Computed values

Crystal; Symmetry; Method; Calculated E_g [eV]
C2Ge4Si5Sn; #8; LDA; 0.00